DFT results

r²SCAN+rVV10 predicts that SrAl2S4 (space group Cccm, #66) has a heat of formation of -1.70 eV/atom. r²SCAN+rVV10 with HSE06 band edges predicts that P63/mmc MoS2(0001) on P-4m2 AlInP2(112) [zincblende (110)] has a valence band step from the substrate to the film of 0.0675 eV and a conduction band step from the substrate to the film of -0.673 eV.